First-principles data

Compound  Symmetry  Functional  Density of states within about 0.4 eV of the Fermi level [states/eV per atom]
Pt2CuAl  P4/mmm  HISS  0.166